crystal, space group, case, theory, remark, energy relative to the most stable terrace site [eV]
copper (Cu), #225, "atomic H_ads on the (111) face, H in an fcc hollow at the {100}-microfaceted (A) step of unreconstructed (557), coordinated to 1 step-edge Cu and 2 terrace Cu, terrace width 12.4 Å, H spacing 7.6 Å along the step", GGA-PBEsol, not checked against measurements, -0.01
platinum (Pt), #225, "atomic S_ads on the (111) face, S in an fcc hollow at the {100}-microfaceted (A) step of unreconstructed (557), coordinated to 1 step-edge Pt and 2 terrace Pt, terrace width 13.6 Å, S spacing 8.3 Å along the step", r2SCAN+rVV10 on rescaled PBEsol geometries, not checked against measurements, -0.03
silver (Ag), #225, "atomic S_ads on the (111) face, unreconstructed (332) vicinal face with 13.2 Å terraces, close-packed B ledges (triangular microfacets) decorated with one sulfur atom per 8.6 Å, each attached to 1 Ag at the ledge's foot, 2 at its edge and 2 in the terrace", RPBE on rescaled PBEsol geometries, not checked against measurements, -0.09
ruthenium (Ru), #194, "atomic O_ads on the (0001) face, O adsorption at the close-packed B ledge (triangular riser), binding to 2 Ru in the edge row, line density 1/(8.1 Å), unreconstructed (01-19) vicinal face, terraces of mean width 10.5 Å bounded alternately by A and B ledges", GGA-PBEsol, not checked against measurements, -0.09